Calculated properties

rhombohedral Fe3GaO6 (No. 146), substitutional Ge impurity at the Ga site, 1 out of 4; PBE; energy of substitution: 0.54 eV
Pb6SeTe5 (P-3m1), Bi substituting for Pb (site 3 of 3), 1 in 18; AM05 (remark: doubtful: it includes the strain energy of another functional's geometry); energy of substitution: 0.99 eV